When an O atom (bonded to 2 In and 2 Zn at 2.02 to 2.13 Å) in a-InZnO (In:Zn = 2:1) (undefected host, quenched structure no. 6) is calculated with r2SCAN with semicore states (remark: such values missed their lab check; a learned potential made the glass), the quadrupole coupling C_Q of ¹⁷O is -2.92 MHz.
We ran r2SCAN+rVV10//rev-vdW-DF2 on the reaction Ni(EtCp)2* → Ni(cyclo[C(CHCH3)CHCHCHCH])(EtCp)* + H* on Ni/Si-terminated NiSi(111) precovered with 3.9 I per nm² (1.54 nm² cell) (remark: the same calculation in rev-vdW-DF2 missed its lab check on clean surfaces' barriers; the layer rearranges into a higher form than its reference, and a lower one may exist) and found that its activation barrier from the adsorbed reactant is 1.02 eV and its energy of the transition state less that on the clean surface, both relative to the gas is 0.43 eV.
We ran HSE06 hybrid DFT on Cr on the Si site in zinc-blende SiGe (F-43m, #216) (an ordered alloy, charge 0, spin 1, about Td symmetry, nucleus: Si with 4 Ge at 2.40 Å, 6.79 Å from the atom with the most spin, mean of 12 alike) (remark: may be spin-contaminated; the isotropic part lacks core polarization) and found that its principal ²⁹Si hyperfine value (smallest in size) is -0.83 MHz, its principal ²⁹Si hyperfine value (middle in size) is -0.97 MHz and its principal ²⁹Si hyperfine value (largest in size) is -1.03 MHz.
We ran r2SCAN+rVV10//rev-vdW-DF2 on the reaction Al(MeCp)I2* → AlI2* + (MeCp)* on Al-terminated D023-ZrAl3(110) (remark: the same calculation in rev-vdW-DF2 missed its lab check) and found that its activation barrier from the adsorbed reactant is 0.20 eV and its energy of the transition state relative to the gas-phase reactant is -2.25 eV.
When an intermediate of the gas-phase ligand exchange Ni(CH2CHCH2)2 + SiH3N(CH3)2 → Ni(CH2CHCH2)(N(CH3)2) + SiH3CH2CHCH2 (spin multiplicity 1, containing both the breaking and the forming bonds) is calculated with ωB97X-D3(BJ), the entropy at 298 K and 1 bar relative to the separated reactants is -197.8 J/(mol K) and the total Hirshfeld charge on the first reactant's atoms is 0.24 e.
When a single B atom inserted into amorphous WN (in one cell, at the most stable site, with nearby atoms N 1.45, N 1.47, W 2.34, W 2.35, W 2.35, W 2.68, W 2.71 Å away) is calculated with r2SCAN meta-GGA (remark: a most stable site has a host atom moved to another place, and a lower one may have been missed; a learned potential made the glass), the Bader charge of B is 1.05 e, the rough partial volume of B is 0.7 Å³ and the largest displacement of a host atom (one of W) is 2.30 Å.
When the reaction Sn* + 4 F* + H(Me2amd)(g) → Sn vacancy + SnF3(Me2amd)(g) + HF(g) (Me2amd = N,N'-dimethylacetamidinate) at a top Sn atom (originally bonded to 5 O and 1 F) on fluorinated rutile SnO2(110), with 9.3 F per nm² (1.29 nm² cell) is calculated with HSE06-D3(BJ)//r2SCAN+rVV10 (remark: r2SCAN+rVV10 missed its lab check on which materials etch; sensitive to the slab's thickness), the overall reaction energy per atom removed is 5.03 eV.
When dissolved Mo in Nb4N3 (I4/mmm) (rich limits set by the pure elements or spontaneous vacancies, ignoring other compounds) is calculated with RPBE on r2SCAN geometries (remark: the same calculation in r2SCAN missed its lab check), the equilibrium activation energy of diffusion by Nb vacancies, from its most stable site (Nb-rich) is 4.76 eV and the equilibrium activation energy of diffusion by Nb vacancies, from its most stable site (N-rich) is 3.39 eV.
We ran r2SCAN meta-GGA on an O atom (bonded to 1 In and 2 Zn; 2.73 Å from the defect) at interstitial H (charge -1; as H on metal; nearest metals Zn at 1.6 Å, Zn at 1.7 Å, Zn at 2.7 Å, In at 2.9 Å and Zn at 3.2 Å) in a-InZnO (In:Zn = 1:3) (remark: such values missed their lab check; a learned potential made the glass; usually not the lowest form at this charge; includes a lasting rearrangement of the glass) and found that its quadrupole coupling C_Q of ¹⁷O is -3.33 MHz and its field-gradient asymmetry η is 0.77.
We ran r2SCAN on r2SCAN+rVV10 geometries on the adsorbed product of the step O-H* + AlMe3 → O-AlMe2* + CH4 on Ge(100)-2×1 surface saturated with H–Ge–Ge–OH dimers, all oriented the same way within a row (θ = 0.78 nm⁻²) (remark: the product may have lower forms) and found that its shift of the vacuum level by the adsorbate (relative to the adsorbate-free surface) is 0.34 eV.
When Te on the O site in monoclinic zirconia (charge -1, spin 1/2, on the O site with 3 Zr at a mean 2.09 Å, about C1 symmetry, nucleus: Zr with 7 O at 2.04 to 2.30 Å, 3.07 Å from the atom with the most spin) is calculated with r2SCAN on HSE06 geometries (remark: not checked against measurements), the quadrupole coupling eQVzz/h of ⁹¹Zr is 4.63 MHz.
When the splitting of surface-bound Si3H8 into adsorbed SiH3SiHSiH3 and one hydrogen adatom on the silicon-terminated (112) face of tetragonal MoSi2 precovered with 5.6 iodine atoms per square nanometer (A = 1.24 nm²) is calculated with harmonic transition-state theory on RPBE//rev-vdW-DF2 (remark: the surface itself rearranges; the layer rearranges into a higher form than its reference, and a lower one may exist; the barrier may be far too high, as the path may not begin at the reactant's lowest pose; the search may have missed a lower arrangement of the layer), the log10 of the backward rate constant in s⁻¹ (300 °C, per site at unit coverages) is 2.5.